formula  space group  system  theory  remark  result
MgB7  Imma  Hg substituting for B (site 1 of 5), 1 in 28  BEEF-vdW  -  substitution energy 7.98 eV
Pt$_7$Ag$_5$  C2/m  neutral Pt vacancy (next to 6 Ag and 6 Pt), 36-atom cell, Ag-rich  r²SCAN  -  formation energy 1.56 eV
AcFBrI  -  sheet  GGA-PBEsol  doubtful  electron affinity 3.06 eV
Ag$_2$GeTe$_3$  Cc  (010) face, 6.7 Å film  GGA-PBEsol  doubtful: the gap is so narrow that the bands may be crossed or inverted  calculated smallest direct gap 0.400 eV
Sr$_2$PtH$_6$  Cmce  (110) face, 10.3 Å film  vdW-DF2  -  electron affinity 2.35 eV
HfZr2Sc3CoBi2  Amm2  -  HSE  -  calculated band gap 0.00 eV
BaSrHfS$_4$  I4mm  -  HSE  -  calculated band gap 1.50 eV
BeZn$_2$STe$_2$  P6$_3$mc  (10$\bar{1}$0) face, 10.4 Å film  HSE  -  surface energy 0.20 J/m2
SrCa5Zn6  Cmmm  (010) surface, 7.8 Å film  r²SCAN  -  calculated band gap 0.00 eV
Ca$_2$PtO$_4$  Pbam  (100) face, 14.3 Å film  r²SCAN  -  ionization potential 4.36 eV
ordered Cs$_{1.5}$Li$_{1.5}$As  R$\bar{3}$m  neutral Cs vacancy (18-fold site), 32-atom cell, from the pure elements  PET-OMat-S (machine-learned potential)  -  formation energy 0.82 eV
Pu$_4$SO$_3$F$_4$  I$\bar{4}$2m  -  GGA-PBEsol  -  highest zone-centre vibration of the computed cell 442.0 cm⁻¹
CaPdPtGe$_2$  I$\bar{4}$m2  -  r²SCAN  -  density of states within about 0.4 eV of the Fermi level 0.475 states/eV per atom
Fe3Al4  I4/mmm  (100) surface, 5.9 Å film  HISS  doubtful: the cells may be in different spin or electronic states, so their differences needn't come from the stated change  work function 4.09 eV
Ta$_2$Rh$_5$Ni  Pbam  neutral Rh vacancy (site 3 of 3), 32-atom cell  AM05  -  density of states within about 0.4 eV of the Fermi level 0.686 states/eV per atom
MoSi2  Pnma  (001) surface, 8.4 Å film  HSE  doubtful: it includes the strain energy of another functional's geometry  surface energy 2.91 J/m2